formula  symmetry  system  theory  remark  magnetization M [μ_B/atom]
orthorhombic La2Mn2O5  Pbam  +1.5% shear strain between [001] and [010]  r2SCAN  -  0.89
tetragonal CaCoSb2  P4/nmm  at 6 GPa  PBEsol  -  0.13
tetragonal NbMnPt4Al2  P4/mmm  -  PBEsol  not the ground state  0.00
monoclinic TaMnSe5  P21/m  spins alternating (010) planes  PBEsol+SOC  -  0.00
hexagonal CeCuPb  P63/mmc  -  HSE06  -  0.35
trigonal Ti2SiCrC4  P3m1  -  LDA  -  0.20
cubic NbVBr6  Fm-3m  -  MS0  -  0.25
CsRb2MnO4  I-42m  at 1 GPa  HSE06  -  0.25